OH-terminated amorphous SiO2 (4.1 OH nm⁻²), reaction O-H* + HfI4 → O-HfI3* + HI, lateral cell area: 1.45 nm² by ωB97M-V//r2SCAN+rVV10 (remark: r2SCAN+rVV10 missed its lab check on barriers; one patch of a glass that a learned potential made; the adsorbed and transition states count from slightly different forms of the surface; the slab has a lower form) -> activation barrier relative to the adsorbed state 0.70 eV